Computed values

AFQMC predicts that PbS2 [Pnnm] has a cohesive energy of 3.420 eV/atom.